VTa₂C₃(001) slab (Immm), 9.2 Å thick layer / PBE (remark: doubtful: it includes the strain energy of another functional's geometry) / surface energy: 3.53 J/m2
MgI2, sheet / HSE06 / conduction band minimum below the vacuum level: 2.54 eV